DFT results

NiSi3P4 [I-42m] by r²SCAN => per-axis rms displacement of Ni atoms from equilibrium at 298 K 0.075 Å, per-axis rms displacement of Si atoms from equilibrium at 298 K 0.075 Å, per-axis rms displacement of P atoms from equilibrium at 298 K 0.073 Å
VZrBa2O6 [I4/mmm, No. 139] by r2SCAN+U (remark: without LO-TO splitting) => highest-frequency Γ mode without LO–TO splitting 775 cm-1
RhLa3O6 [R-3, No. 148] by r2SCAN + SOC (remark: The undoped crystal's own electrons and holes change the coefficient by 10 μV/K or more up to 10¹⁸ per cm³ at 900 K, and the second set's often at heavier doping and lower temperature too. Those values hang on the gap, and on giving electrons and holes the same relaxation time. r2SCAN usually makes a gap too narrow. HSE06 gives these bands a gap of 3.23 eV; The holes are so heavy that they may hop rather than move in bands, which the calculation assumes) => undoped conductivity σ along lattice vector a divided by scattering time τ at 900 K 0.00015 ×10¹⁸ per Ω m s, ratio of c-axis electrical conductivity to relaxation time at 900 K without doping 0.00012 ×10¹⁸ per Ω m s
IrAgS2 [P21/m, No. 11] by r²SCAN => formation energy from the elements -0.4 eV/atom
1T-SnSe2 [P-3m1], electrons by HSE06 + SOC => 300 K Seebeck coefficient when doped to 1e+18 carriers per cubic centimeter -525 μV K⁻¹, 300 K Seebeck coefficient when doped to 1e+19 carriers per cubic centimeter -328 μV K⁻¹, 300 K Seebeck coefficient when doped to 1e+20 carriers per cubic centimeter -149 μV K⁻¹, 300 K Seebeck coefficient when doped to 1e+21 carriers per cubic centimeter -35 μV K⁻¹
PdNi2F6 [P-31m, No. 162] by r2SCAN+U => gravimetric heat capacity at constant volume (298 K) 0.563 J g⁻¹ K⁻¹
V2MnO6 [C2/c, No. 15] by r2SCAN+U => gravimetric heat capacity at constant volume (298 K) 0.652 J g⁻¹ K⁻¹
AlBiF6 [R-3, No. 148], mobile electrons by r2SCAN + SOC (remark: The electrons are so heavy that they may hop rather than move in bands, which the calculation assumes) => (S²σ/τ)_max at T = 300 K 14 ×10¹⁰ W/(m K² s), (S²σ/τ)_max at T = 600 K 11 ×10¹⁰ W/(m K² s), (S²σ/τ)_max at T = 900 K 7.9 ×10¹⁰ W/(m K² s)
Ce2N2Se [P-3m1] by r²SCAN (remark: without LO-TO splitting) => highest-frequency Γ mode without LO–TO splitting 468 cm-1
CuMnZrS4 [Imma], at 300 K by r²SCAN => median free path of the heat carriers 48 nm, median speed of heat-carrying phonons 2.8 km/s, median phonon scattering time for heat-carrying modes 17 ps
MoWO6 [Amm2, No. 38] by r2SCAN + SOC => intrinsic σ/τ at 900 K 0.00035 ×10¹⁸ per Ω m s
spinel Rh2CuS4 by r²SCAN => highest phonon frequency ω_max 392 cm-1, phonon band centre 235 cm-1, ΘD from the first moment of the phonon DOS 451 K, width of the largest phonon bandgap 46 cm-1, vibrational energy at 0 K 43.7 meV per atom, gravimetric heat capacity at constant volume (298 K) 0.390 J g⁻¹ K⁻¹